First-principles data

compound, symmetry, case, functional, solution energy of Rh on the Ta site [eV], heat of solution of rhodium on the tantalum sublattice at the solubility limit [eV], ΔV per Rh-for-Ta substitution [Å³]
YTa2N4, No. 63, dilute Rh solute, GGA-PBEsol, 2.28, 2.51, -1.3